{"compound": "bare W(110) surface", "system": "reaction HfCl4 → HfCl3* + Cl* at a full inhibitor layer of 2,2,6,6-tetramethyl-3,5-heptanedione (enol) (bound by Hthd → C11H19O2* + ½ H2; 1.3 per nm²), 1.48 nm² surface unit cell, gas-phase pressure of 10 Pa", "method": "transition-state theory on optB88-vdW//r²SCAN+rVV10", "remark": "not checked against measurements; from a constrained structure, not a true saddle; the top may be a constrained point on the way into the layer; with estimated vibrations", "log10 of the rate constant of the reverse reaction in s⁻¹ at 250 °C": 1.0}